{"formula": "Mn2SnF6", "sg": "P-31m, trigonal", "case": "(11-20) surface plane, 11.1 Å film", "xc": "DFT (PBEsol)", "E_vac − E_CBM [eV]": 2.75}
{"formula": "LiN3", "sg": "R-3m, rhombohedral", "case": "(11-20) surface plane, 4.9 Å film", "xc": "HSE06 hybrid DFT", "E_vac − E_CBM [eV]": 1.60}
{"formula": "Lu2Si2O7", "sg": "P21/c, monoclinic", "case": "(010) surface plane, 10.6 Å film", "xc": "HISS", "E_vac − E_CBM [eV]": 1.93}
{"formula": "ScCuSe2", "sg": "C2/m, monoclinic", "case": "(100) surface plane, 12.5 Å film", "xc": "HSE06 hybrid DFT", "E_vac − E_CBM [eV]": 3.74}
{"formula": "RbAgH2Br4", "sg": "I222, orthorhombic", "case": "(010) surface plane, 12.1 Å film", "xc": "HSE06 hybrid DFT", "E_vac − E_CBM [eV]": 2.42}
{"formula": "Ca4GeS5", "case": "(100) surface slab, about 9 Å thick (on the ordered crystal's own axes), with Cd for the outermost Ca", "xc": "HSEsol", "E_vac − E_CBM [eV]": 3.52}
{"formula": "Cs4HgP2", "sg": "R-3m, rhombohedral", "case": "(11-20) surface plane, 15.3 Å film", "xc": "DFT-LDA", "E_vac − E_CBM [eV]": 1.46}
{"formula": "AlSiO3", "sg": "P-31m, trigonal", "case": "(10-10) surface plane, 8.2 Å film", "xc": "HISS", "E_vac − E_CBM [eV]": 1.47}
{"formula": "Y2V2O7", "sg": "C2/m, monoclinic", "case": "(110) surface plane, 5.3 Å film", "xc": "HISS", "E_vac − E_CBM [eV]": 2.60}
{"formula": "Cs2PtH4", "sg": "P42/mnm", "case": "(100) surface, 15.2 Å film", "xc": "TPSS", "E_vac − E_CBM [eV]": 0.96}
{"formula": "Lu2O2Se", "sg": "P-3m1, trigonal", "case": "(11-20) surface plane, 7.4 Å film", "xc": "DFT-LDA", "E_vac − E_CBM [eV]": 2.99}
{"formula": "Sc6AlN7", "sg": "C2/m", "case": "(100) surface, 9.8 Å film", "xc": "r2SCAN meta-GGA", "E_vac − E_CBM [eV]": 2.54}
{"formula": "HfPt2S2Se4", "sg": "C2/m, monoclinic", "case": "two-dimensional crystal, 2 layers", "xc": "MS-PBEl", "E_vac − E_CBM [eV]": 4.38}
{"formula": "HfSnPtS6", "case": "two-dimensional crystal", "xc": "WC", "E_vac − E_CBM [eV]": 5.11}
{"formula": "Cs2KI3", "sg": "P-3m1, trigonal", "case": "(10-10) surface plane, 13.6 Å film", "xc": "HSE12", "E_vac − E_CBM [eV]": 1.92}
{"formula": "Pd2GeO6", "sg": "C2/m, monoclinic", "case": "two-dimensional crystal, 3 layers", "xc": "DFT (PBEsol)", "E_vac − E_CBM [eV]": 6.50}